Calculated properties

Q: What does r²SCAN+rVV10 give for MoO2Cl2 adsorbed on a full inhibitor layer of butylsilane (bound by SiH3(nBu) + H* → SiC4H11* + H2; 2.7 per nm²), less one molecule per cell, on amorphous Al2O3 surface with an OH density of 7.2 nm⁻² (1.11 nm² surface unit cell) (remark: not checked against measurements; one patch of a glass that a learned potential made; the slab has a lower form)?
A: The molecular adsorption energy, E(surface + molecule) − E(surface) − E(molecule) is -0.79 eV.